Simulation summary

AgAuBr3Cl (Cc, #9); r2SCAN+D3(BJ); volume: 27 Å3/atom
ScRhZn2 (I4/mmm); DFT (PBEsol); volume: 15 Å3/atom